DFT results

## indium gallium aluminum arsenide InGaAlAs₃ (Pmm2)
SCAN results
hole effective mass (harmonic mean over directions): 0.132 m₀

## SnSiO4 (P2)
r2SCAN results
hole effective mass (harmonic mean over directions): 2.947 m₀

## HfZr2GeO8 (Amm2)
r2SCAN results
remark: doubtful
hole effective mass (harmonic mean over directions): 1.711 m₀

## indium sulfide InS, two-dimensional (2D) nanosheet
PBE+D4 results
remark: doubtful
hole effective mass (harmonic mean over directions): 3.773 m₀

## BaSnHf2O6 (P4/mmm)
PBEsol results
remark: doubtful
hole effective mass (harmonic mean over directions): 0.838 m₀

## magnesium zinc cadmium oxide Mg₄ZnCdO₆ (Pm), +0.5% biaxial strain in the (001) plane
PBEsol results
remark: doubtful
hole effective mass (harmonic mean over directions): 1.574 m₀

## HfSnGe2O8 (I-4)
PBE results
remark: doubtful
hole effective mass (harmonic mean over directions): 4.934 m₀

## HfSnSeS3, sheet, +0.8% uniaxial strain in its plane, at right angles to a shortest lattice vector
PBE results
remark: doubtful: the gap is so narrow that the bands may be inverted
hole effective mass (harmonic mean over directions): 0.375 m₀

## tin zinc oxide Sn₂ZnO₃ (P4mm)
rev-vdW-DF2 results
hole effective mass (harmonic mean over directions): 0.852 m₀

## CdSiO₃ (C2/m)
PBE+D3(BJ) results
remark: doubtful
hole effective mass (harmonic mean over directions): 2.214 m₀

## SiO₂ (Fd3̄m), at 1.5 GPa
MS2 results
remark: doubtful
hole effective mass (harmonic mean over directions): 1.574 m₀

## strontium magnesium titanium oxide SrMgTi₂O₆ (Fm3̄m)
PBEsol results
remark: doubtful
hole effective mass (harmonic mean over directions): 1.246 m₀

## Zr₂SSe₃ (P3̄m1), P-3m1 order with 25% unlike pairs
rev-vdW-DF2 results
remark: doubtful: the gap is so narrow that the bands may be inverted
hole effective mass (harmonic mean over directions): 0.255 m₀

## copper scandium gallium oxide Cu₂ScGaO₄ (Imm2)
PBEsol results
remark: doubtful
hole effective mass (harmonic mean over directions): 3.339 m₀

## Y₂MgP₂Br₂ (R3m)
AM05 results
hole effective mass (harmonic mean over directions): 1.662 m₀

## MgO (Fm-3m), +3% biaxial strain in the (001) plane, other dimensions held
r2SCAN results
hole effective mass (harmonic mean over directions): 0.874 m₀
strain-induced change in total energy: 18.56 meV atom⁻¹
mean in-plane stress (negative in compression): 10.30 GPa